tetragonal BaNiRhP₂ (No. 119) by r2SCAN -> formation energy -0.95 eV atom⁻¹
monoclinic HgFeCl₂ (No. 12) by r2SCAN+U+rVV10 shifted to the HSE06 gap -> refractive index in the long-wavelength limit 2.30, high-frequency dielectric constant 5.28, n(589 nm) 2.57, long-wavelength refractive-index anisotropy 0.364, double refraction for 589 nm light 0.710, photon energy at which the direct absorption coefficient reaches 1 μm⁻¹ 1.93 eV
rhombohedral AgNiTe₂ (No. 166) by r2SCAN -> silver 4d density of states at the Fermi energy per eV per silver atom 0.056, nickel 3d density of states at the Fermi energy per eV per nickel atom 0.65, tellurium 5s density of states at the Fermi energy per eV per tellurium atom 0.025, tellurium 5p density of states at the Fermi energy per eV per tellurium atom 0.55
monoclinic C₁₅H₁₆Br₂Cl₂O₄V (No. 13) by r2SCAN+rVV10 -> average QTAIM atomic volume of V 9.2 Å3, average QTAIM atomic volume of H 5.8 Å3, average QTAIM atomic volume of C 8.9 Å3, average QTAIM atomic volume of O 15.9 Å3, average QTAIM atomic volume of Br 34.0 Å3, average QTAIM atomic volume of Cl 29.5 Å3